CHCHCHC adsorbed on Ir(111) with an O precoverage of 5.8 nm⁻², A = 1.03 nm² by rev-vdW-DF2 -> shortest bond from adsorbate C to surface Ir 1.96 Å, longest C-C bond length within the adsorbate 1.45 Å, C-H bond length within the adsorbate 1.10 Å